Computed values

DFT (PBEsol) gives Sc3InGa2N6 (space group P3m1) a static k value of 46.
DFT (PBE) gives GeSiO4 (space group Cmmm) (+1% biaxial strain in the (100) plane) a static k value of 15.
DFT (PBEsol) gives SiO2 (space group Ama2) (-1% biaxial strain in the (100) plane) a static k value of 4. Experimentally, unstrained SiO2 (amorphous, fused quartz) has a static permittivity of 3.9 (at 1 MHz).
DFT (PBEsol) predicts that fluorite-type SrCl₂ (Pbcn starting configuration) has a static k value of 8. In experiments on it, the static permittivity is 9.19 (298 K).